Q: What does HSE give for ZrTi2H4 in Fd-3m (r2SCAN structure) (remark: its Fermi surface is small, so slight doping could change this greatly; this method found a gap on its coarse mesh, which may be false)?
A: The ⟨vF⟩ is 4.78 ×10⁵ m/s.

Q: What does GGA-PBEsol give for In4Rh2Zr5 in Pbam, No. 55 (r2SCAN structure, axes c < a < b)?
A: The ⟨vF⟩ is 4.03 ×10⁵ m/s.

Task: estimate the r²SCAN result for Al9Ni2Ba in P6/mmm, No. 191 (r2SCAN structure).
Answer: ⟨vF⟩ 6.35 ×10⁵ m/s

Task: estimate the r2SCAN+SOC result for Y5Ge3C in P63/mcm, No. 193 (r2SCAN structure).
Answer: ⟨vF⟩ 2.25 ×10⁵ m/s

Q: What does LAK give for HfV2H4 in I41/a (r2SCAN structure)?
A: The ⟨vF⟩ is 3.09 ×10⁵ m/s.

Task: estimate the LAK result for Ni2La2I in P-6m2, No. 187 (r2SCAN structure) (remark: without dispersion, so weakly bound layers or chains may lie too far apart).
Answer: ⟨vF⟩ 2.75 ×10⁵ m/s

Task: estimate the r2SCAN+SOC result for Re3Ge7 in Cmcm, No. 63 (r2SCAN structure, axes a < b < c).
Answer: ⟨vF⟩ 2.46 ×10⁵ m/s

Task: estimate the LAK result for RuSc2Si2 in C2/m, No. 12 (r2SCAN structure, axes b < c < a).
Answer: ⟨vF⟩ 2.51 ×10⁵ m/s

Q: What does LAK give for CuSr in P63/mmc, No. 194 (r2SCAN structure) (remark: without dispersion, so weakly bound layers or chains may lie too far apart)?
A: The ⟨vF⟩ is 6.34 ×10⁵ m/s.

Task: estimate the r²SCAN result for In2Au2Ba in Pnma, No. 62 (r2SCAN structure, axes b < a < c).
Answer: ⟨vF⟩ 5.17 ×10⁵ m/s

Task: estimate the LAK result for Pd3Ti2 in Cmcm, No. 63 (r2SCAN structure, axes c < b < a).
Answer: ⟨vF⟩ 3.17 ×10⁵ m/s

Task: estimate the HSE result for Zr2CuSi4 in Cmcm (r2SCAN structure, axes c < a < b).
Answer: ⟨vF⟩ 6.57 ×10⁵ m/s

Q: What does GGA-PBEsol give for OsO2 in Pa-3, No. 205 (r2SCAN structure)?
A: The ⟨vF⟩ is 2.97 ×10⁵ m/s.

Q: What does GGA-PBEsol give for Pd5As in C2/m, No. 12 (r2SCAN structure, axes a < b < c)?
A: The ⟨vF⟩ is 3.65 ×10⁵ m/s.

Task: estimate the r²SCAN result for PtCd in P4/mmm (r2SCAN structure).
Answer: ⟨vF⟩ 12.2 ×10⁵ m/s

Q: What does GGA-PBEsol give for Nb5Pd4P4 in I4/m (r2SCAN structure)?
A: The ⟨vF⟩ is 3.07 ×10⁵ m/s.

Task: estimate the GGA-PBEsol result for Ga2Ca in P63/mmc, No. 194 (r2SCAN structure).
Answer: ⟨vF⟩ 6.15 ×10⁵ m/s

Task: estimate the r2SCAN+SOC result for Cr3Si-type RhNb3 (r2SCAN structure).
Answer: ⟨vF⟩ 4.35 ×10⁵ m/s

Task: estimate the LAK result for Pb2K in P63/mmc, No. 194 (r2SCAN structure).
Answer: ⟨vF⟩ 8.41 ×10⁵ m/s

Task: estimate the LAK result for SnPtCa in Pnma, No. 62 (r2SCAN structure, axes b < a < c).
Answer: ⟨vF⟩ 6.53 ×10⁵ m/s

Q: What does r²SCAN give for MnP-type PtGe in Pnma, No. 62 (r2SCAN structure, axes b < a < c)?
A: The ⟨vF⟩ is 7.73 ×10⁵ m/s.

Q: What does LAK give for Li2Pt in P6/mmm (r2SCAN structure) (remark: the lattice has imaginary phonons at 295 K in one or more functionals)?
A: The ⟨vF⟩ is 9.60 ×10⁵ m/s.

Task: estimate the GGA-PBEsol result for beta-LiPb in Pm-3m (r2SCAN structure) (remark: the lattice has imaginary phonons at 295 K in one or more functionals).
Answer: ⟨vF⟩ 14.5 ×10⁵ m/s

Q: What does GGA-PBEsol give for gamma-Nb4N3 in I4/mmm (r2SCAN structure)?
A: The ⟨vF⟩ is 6.28 ×10⁵ m/s.